Computed values

With CHGNet 0.3.0 (machine-learned potential), we obtain for Fe2KAs2 (101) (space group I4/mmm) (3.6 Å film) a surface energy per unit area of 0.66 J m-2.